With r2SCAN+rVV10, we obtain for cesium tantalum tungsten nitride (CsTaWN$_4$) (space group R$\bar{3}$m) an E$_{form}$ of -0.86 eV atom⁻¹. With r2SCAN, we obtain for Sc(SH)S (space group R3m) an E$_{form}$ of -1.38 eV atom⁻¹. Calculations on (CS$_2$)(S$_{12}$) (space group R$\bar{3}$m) with r2SCAN+rVV10 yield an E$_{form}$ of 0.07 eV atom⁻¹. Calculations on RuOsSi2 (space group Fm-3m) with r2SCAN yield an E$_{form}$ of -0.50 eV atom⁻¹. With r2SCAN+U, we obtain for scandium tungsten oxide (Sc$_7$W$_3$O$_{20}$) (space group P2$_1$2$_1$2) an E$_{form}$ of -3.18 eV atom⁻¹. Calculations on GdCd7Zn8AsTe7Se8 (space group R3m) with r2SCAN+rVV10 yield an E$_{form}$ of -0.68 eV atom⁻¹. Calculations on Fe2Pd7 (space group C2/m) with r2SCAN yield an E$_{form}$ of -0.14 eV atom⁻¹. With r2SCAN, we obtain for CaCuN (space group P42/mmc) an E$_{form}$ of -0.66 eV atom⁻¹. Calculations on Sr5Pt2Zn5 (space group C2/m) with r2SCAN yield an E$_{form}$ of -0.47 eV atom⁻¹. With r2SCAN, we obtain for tetragonal rutile VO$_2$ an E$_{form}$ of -2.62 eV atom⁻¹. Measurements on VO2 (P42/mnm) find a formation enthalpy of -713 kJ/mol (tetragonal). With r2SCAN, we obtain for Zr$_3$TeO$_8$ (space group P1) an E$_{form}$ of -3.03 eV atom⁻¹. Calculations on nickel scandium niobium oxide (NiSc$_5$Nb$_6$O$_{24}$) (space group P2/c) with r2SCAN yield an E$_{form}$ of -3.13 eV atom⁻¹. With r2SCAN, we obtain for LiCa$_3$YMg$_3$S$_8$ (space group R$\bar{3}$m) an E$_{form}$ of -2.06 eV atom⁻¹. Calculations on the Zr-Zn-Al compound ZrZn$_3$Al$_4$ (space group P4/mmm) with r2SCAN yield an E$_{form}$ of -0.19 eV atom⁻¹. With r2SCAN, we obtain for KC$_6$Sb$_3$ (space group P$\bar{3}$m1) an E$_{form}$ of -0.05 eV atom⁻¹. With r2SCAN, we obtain for calcium bismuth niobium oxide (Ca$_2$BiNbO$_6$) (space group R3) an E$_{form}$ of -2.71 eV atom⁻¹. With r2SCAN, we obtain for scandium hafnium titanium nitride (ScHf$_2$Ti$_6$N$_9$) (space group R$\bar{3}$m) an E$_{form}$ of -1.94 eV atom⁻¹. With r2SCAN, we obtain for the K-Zr-Au-Ga compound KZr$_2$Au$_3$Ga$_3$ (space group P$\bar{6}$m2) an E$_{form}$ of -0.56 eV atom⁻¹. Calculations on barium tin tungsten oxide (Ba$_2$SnWO$_6$) (space group P2$_1$/c) with r2SCAN yield an E$_{form}$ of -2.52 eV atom⁻¹. With r2SCAN+rVV10, we obtain for Ba13In14OSe12 (space group Cm) an E$_{form}$ of -1.54 eV atom⁻¹. With r2SCAN, we obtain for Zr2Fe3Co (space group R-3m) an E$_{form}$ of -0.20 eV atom⁻¹. With r2SCAN, we obtain for monoclinic TlGaS2 (space group C2/c) an E$_{form}$ of -0.78 eV atom⁻¹. With r2SCAN, we obtain for rhodium tantalum oxide (RhTaO$_4$) (space group P2) an E$_{form}$ of -2.17 eV atom⁻¹. Calculations on Ti$_2$Se$_3$S$_3$ (space group Pm) with r2SCAN yield an E$_{form}$ of -1.04 eV atom⁻¹. Calculations on Ba3Sr4Ge13 (space group P21/m) with r2SCAN yield an E$_{form}$ of -0.59 eV atom⁻¹. With r2SCAN+rVV10, we obtain for Sr3AlSb3 (space group Cmce) an E$_{form}$ of -1.08 eV atom⁻¹. With r2SCAN, we obtain for copper thorium selenide (Cu$_2$ThSe$_3$) (space group Cmcm) an E$_{form}$ of -1.05 eV atom⁻¹. Calculations on ZrTaWC3 (space group C2/m, no. 12) with r2SCAN yield an E$_{form}$ of -0.53 eV atom⁻¹. With r2SCAN, we obtain for Zr4Ge5As (space group Cmcm) an E$_{form}$ of -0.77 eV atom⁻¹. Calculations on lithium niobium oxide (Li$_2$Nb$_4$O$_{11}$) (space group C2/c) with r2SCAN yield an E$_{form}$ of -2.80 eV atom⁻¹. Calculations on GeSi$_7$O$_{16}$ (space group P3$_1$21) with r2SCAN yield an E$_{form}$ of -2.86 eV atom⁻¹. With r2SCAN, we obtain for magnesium zinc molybdenum oxide (MgZnMoO$_5$) (space group C2/m) an E$_{form}$ of -2.21 eV atom⁻¹.